We ran r²SCAN+D3(BJ) on Ge2STe3 (Cm) (remark: without LO-TO splitting) and found that its highest zone-center phonon frequency is 383 cm⁻¹. We ran GGA-PBEsol on BaIn2AgZn (I4mm) (at the lattice parameters of BaMg2AgZn) (remark: without LO-TO splitting) and found that its highest zone-center phonon frequency is 147 cm⁻¹. When Cu2Sb-type MnAlGe (P4/nmm) (-1% biaxial strain in the (110) plane) is calculated with r²SCAN (remark: without LO-TO splitting), the highest zone-center phonon frequency is 358 cm⁻¹. We ran HSE06 on CaMg5As4 (P-3m1) (-1.5% (10-10) biaxial strain) (remark: without LO-TO splitting) and found that its highest zone-center phonon frequency is 295 cm⁻¹. When Sn2AsSe (R-3m) (at the lattice parameters of Sn2AsTe) is calculated with r²SCAN (remark: without LO-TO splitting), the highest zone-center phonon frequency is 131 cm⁻¹. When Mg3PtAl3Si2 (P-62m) is calculated with PET-OMat-S (machine-learned potential) (remark: without LO-TO splitting), the highest zone-center phonon frequency is 338 cm⁻¹. We ran GGA-PBEsol on Hf2TiPt9 (P-3m1) (-1.5% (0001) biaxial strain) (remark: without LO-TO splitting) and found that its highest zone-center phonon frequency is 204 cm⁻¹. We ran MACE-MPA-0 (machine-learned potential) on SrYAu2Ga2 (P-3m1) (remark: without LO-TO splitting) and found that its highest zone-center phonon frequency is 168 cm⁻¹. When V4Pd (Fmmm) is calculated with GGA-PBEsol (remark: without LO-TO splitting), the highest zone-center phonon frequency is 269 cm⁻¹. When half-Heusler TiPtGe (F-43m) (-0.8% (001) biaxial strain) is calculated with GGA-PBEsol (remark: without LO-TO splitting), the highest zone-center phonon frequency is 253 cm⁻¹. We ran r²SCAN on Mg2IrPtCu4 (I4/mmm) (remark: without LO-TO splitting) and found that its highest zone-center phonon frequency is 333 cm⁻¹. When Sn2Si2CGe3 (Amm2) is calculated with GGA-PBEsol (remark: without LO-TO splitting), the highest zone-center phonon frequency is 507 cm⁻¹. We ran PET-OMat-S (machine-learned potential) on PbMoSe4 (I4_1/a) (remark: without LO-TO splitting) and found that its highest zone-center phonon frequency is 323 cm⁻¹. When InZr3 (I4/mmm) is calculated with HSE06 (remark: without LO-TO splitting), the highest zone-center phonon frequency is 211 cm⁻¹. When WMoRu2 (P4/mmm) is calculated with SOGGA (remark: without LO-TO splitting), the highest zone-center phonon frequency is 226 cm⁻¹. When AcCuOTe (P4/nmm) is calculated with HSE06 (remark: without LO-TO splitting), the highest zone-center phonon frequency is 408 cm⁻¹. We ran PET-OMat-S (machine-learned potential) on Nb6CN5 (P-6m2) (remark: without LO-TO splitting) and found that its highest zone-center phonon frequency is 667 cm⁻¹. When hcp Ir (P6_3/mmc) (+1.2% (11-20) biaxial strain) is calculated with HSE06 (remark: without LO-TO splitting), the highest zone-center phonon frequency is 176 cm⁻¹. We ran GGA-PBEsol on La4N2S3 (C2/c) (uniaxial ε_[010] = +3%, ε_⊥ = 0) (remark: without LO-TO splitting) and found that its highest zone-center phonon frequency is 521 cm⁻¹. We ran HSE06 on Au4InSn3 (Pmm2) (on the lattice of Au4AgSn3) (remark: without LO-TO splitting) and found that its highest zone-center phonon frequency is 174 cm⁻¹. We ran PET-OMat-S (machine-learned potential) on Ba2ZnGa (P4/mmm) (remark: without LO-TO splitting) and found that its highest zone-center phonon frequency is 93 cm⁻¹. When HgB2C8As8 (P-3m1) is calculated with r²SCAN+D3(BJ) (remark: without LO-TO splitting), the highest zone-center phonon frequency is 1293 cm⁻¹. We ran MACE-MPA-0 (machine-learned potential) on Au2In (I4/mmm) (remark: without LO-TO splitting) and found that its highest zone-center phonon frequency is 140 cm⁻¹. When MgAuPdZn (F-43m) is calculated with MACE-MPA-0 (machine-learned potential) (remark: without LO-TO splitting), the highest zone-center phonon frequency is 236 cm⁻¹. We ran GGA-PBEsol on Cd2BiSbO6 (R-3) (at the lattice parameters of Zn2BiSbO6) (remark: without LO-TO splitting) and found that its highest zone-center phonon frequency is 707 cm⁻¹. We ran HSE06 on CaIrSn (P4/nmm) (+3% (001) biaxial strain) (remark: without LO-TO splitting) and found that its highest zone-center phonon frequency is 211 cm⁻¹. We ran r²SCAN on Mg5S4Se (I4/mmm) (remark: without LO-TO splitting) and found that its highest zone-center phonon frequency is 360 cm⁻¹. We ran r²SCAN on IrRhAgGa (F-43m) (at the lattice parameters of IrRhZnGa) (remark: without LO-TO splitting) and found that its highest zone-center phonon frequency is 257 cm⁻¹. We ran rVV10 on Hg2Te2Se3S (Cm) (remark: without LO-TO splitting) and found that its highest zone-center phonon frequency is 270 cm⁻¹. We ran PET-MAD-S 1.6 (machine-learned potential) on Mg5ZnTe6 (P-31m) (+2% [0001] uniaxial strain) (remark: without LO-TO splitting) and found that its highest zone-center phonon frequency is 278 cm⁻¹. We ran r²SCAN on CaAuCu (Imm2) (remark: without LO-TO splitting) and found that its highest zone-center phonon frequency is 206 cm⁻¹. We ran BEEF-vdW on TiNbCN (P4/mmm) (at the lattice parameters of ZrNbCN) (remark: without LO-TO splitting) and found that its highest zone-center phonon frequency is 470 cm⁻¹.